First-principles data

compound & space group & case & method & remark & result \\
\hline
Al2La & Fd-3m & Al vacancy & r2SCAN + dilute-defect thermodynamics & this method missed its lab check on diffusion in compounds & effective formation energy at 300 °C in the stoichiometric crystal 1.38 eV; Arrhenius formation energy at 300 °C in Al-rich material (0.2 at.% excess Al) 1.96 eV; Arrhenius formation energy at 300 °C in La-rich material (0.2 at.% excess La) 0.68 eV \\
zirconium trialuminide & Pm-3m & Zr_i, in an open site, not as a dumbbell, lowest such form found & RPBE + dilute-defect thermodynamics & not checked against measurements & effective formation energy at 300 °C in the stoichiometric crystal 3.15 eV; Arrhenius formation energy at 300 °C in Al-rich material (0.2 at.% excess Al) 3.73 eV; Arrhenius formation energy at 300 °C in Zr-rich material (0.2 at.% excess Zr) 2.57 eV \\
diplatinum silicide & I4/mmm & Pt_i, in an open site, not as a dumbbell, lowest such form found & r2SCAN + dilute-defect thermodynamics & not checked against measurements & effective formation energy at 300 °C in the stoichiometric crystal 2.87 eV; Arrhenius formation energy at 300 °C in Pt-rich material (0.2 at.% excess Pt) 2.29 eV; Arrhenius formation energy at 300 °C in Si-rich material (0.2 at.% excess Si) 3.83 eV \\
platinum dialuminide & Fm-3m & Pt_i, in an open site, not as a dumbbell, lowest such form found & RPBE + dilute-defect thermodynamics & not checked against measurements & effective formation energy at 300 °C in the stoichiometric crystal 0.57 eV; Arrhenius formation energy at 300 °C in Al-rich material (0.2 at.% excess Al) 1.36 eV; Arrhenius formation energy at 300 °C in Pt-rich material (0.2 at.% excess Pt) 0.00 eV \\
Al5W & P6322 & Al_i, Al-Al dumbbell on Al's site, lowest such form found & PBEsol + dilute-defect thermodynamics & not checked against measurements & effective formation energy at 300 °C in the stoichiometric crystal 4.50 eV; Arrhenius formation energy at 300 °C in Al-rich material (0.2 at.% excess Al) 4.25 eV; Arrhenius formation energy at 300 °C in W-rich material (0.2 at.% excess W) 4.75 eV \\
NiSi2 & Fm-3m & Ni on Si's site & PBEsol + dilute-defect thermodynamics & not checked against measurements; which defect holds an off-stoichiometry is unsure & effective formation energy at 300 °C in the stoichiometric crystal 0.89 eV; Arrhenius formation energy at 300 °C in Ni-rich material (0.2 at.% excess Ni) 0.00 eV; Arrhenius formation energy at 300 °C in Si-rich material (0.2 at.% excess Si) 2.14 eV \\
ZrAl & Cmcm & Al_i, in an open site, not as a dumbbell, lowest such form found & PBEsol + dilute-defect thermodynamics & not checked against measurements & effective formation energy at 300 °C in the stoichiometric crystal 2.51 eV; Arrhenius formation energy at 300 °C in Al-rich material (0.2 at.% excess Al) 1.93 eV; Arrhenius formation energy at 300 °C in Zr-rich material (0.2 at.% excess Zr) 3.09 eV \\
Re2Al & I4/mmm & Re_Al & PBEsol + dilute-defect thermodynamics & not checked against measurements & effective formation energy at 300 °C in the stoichiometric crystal 1.41 eV; Arrhenius formation energy at 300 °C in Al-rich material (0.2 at.% excess Al) 2.82 eV; Arrhenius formation energy at 300 °C in Re-rich material (0.2 at.% excess Re) 0.00 eV \\
dinickel silicide & Pnma & Si_Ni, site of multiplicity 4 and symmetry .m., lowest such form found & r2SCAN + dilute-defect thermodynamics & not checked against measurements & effective formation energy at 300 °C in the stoichiometric crystal 2.47 eV; Arrhenius formation energy at 300 °C in Ni-rich material (0.2 at.% excess Ni) 3.34 eV; Arrhenius formation energy at 300 °C in Si-rich material (0.2 at.% excess Si) -0.13 eV \\
AuAl & P21/m & interstitial Al, Al-Al dumbbell on Al's site, oriented about ⟨010⟩, cell with β = 92° & r2SCAN + dilute-defect thermodynamics & not checked against measurements & effective formation energy at 300 °C in the stoichiometric crystal 2.03 eV; Arrhenius formation energy at 300 °C in Al-rich material (0.2 at.% excess Al) 1.60 eV; Arrhenius formation energy at 300 °C in Au-rich material (0.2 at.% excess Au) 2.59 eV \\
PtAl & P213 & Pt_Al & PBEsol + dilute-defect thermodynamics & not checked against measurements & effective formation energy at 300 °C in the stoichiometric crystal 1.56 eV; Arrhenius formation energy at 300 °C in Al-rich material (0.2 at.% excess Al) 3.85 eV; Arrhenius formation energy at 300 °C in Pt-rich material (0.2 at.% excess Pt) 0.00 eV \\
Zr2Si & I4/mcm & interstitial Zr, in an open site, not as a dumbbell, lowest such form found & r2SCAN + dilute-defect thermodynamics & not checked against measurements; uses lower magnetic states in which it wasn't relaxed & effective formation energy at 300 °C in the stoichiometric crystal 6.29 eV; Arrhenius formation energy at 300 °C in Si-rich material (0.2 at.% excess Si) 7.13 eV; Arrhenius formation energy at 300 °C in Zr-rich material (0.2 at.% excess Zr) 5.13 eV \\
Al8Mo3 & C2/m & Mo_i, in an open site, not as a dumbbell, lowest such form found, cell with β = 101° & r2SCAN + dilute-defect thermodynamics & not checked against measurements; uses lower magnetic states in which it wasn't relaxed & effective formation energy at 300 °C in the stoichiometric crystal 5.95 eV; Arrhenius formation energy at 300 °C in Al-rich material (0.2 at.% excess Al) 7.51 eV; Arrhenius formation energy at 300 °C in Mo-rich material (0.2 at.% excess Mo) 4.58 eV \\
palladium silicide & P-62m & V_Si, site of multiplicity 2 and symmetry -6.. & r2SCAN + dilute-defect thermodynamics & this method missed its lab check on diffusion in compounds; the crystal distorts easily, so it may depend on the cell & effective formation energy at 300 °C in the stoichiometric crystal 1.47 eV; Arrhenius formation energy at 300 °C in Pd-rich material (0.2 at.% excess Pd) 0.43 eV; Arrhenius formation energy at 300 °C in Si-rich material (0.2 at.% excess Si) 2.09 eV \\
OsAl & Pm-3m & Al_Os & PBEsol + dilute-defect thermodynamics & not checked against measurements; uses lower magnetic states in which it wasn't relaxed & effective formation energy at 300 °C in the stoichiometric crystal 1.11 eV; Arrhenius formation energy at 300 °C in Al-rich material (0.2 at.% excess Al) 0.00 eV; Arrhenius formation energy at 300 °C in Os-rich material (0.2 at.% excess Os) 2.21 eV \\
titanium disilicide & Cmcm & V_Ti & r2SCAN + dilute-defect thermodynamics & this method missed its lab check on diffusion in compounds & effective formation energy at 300 °C in the stoichiometric crystal 0.90 eV; Arrhenius formation energy at 300 °C in Si-rich material (0.2 at.% excess Si) 0.00 eV; Arrhenius formation energy at 300 °C in Ti-rich material (0.2 at.% excess Ti) 2.57 eV \\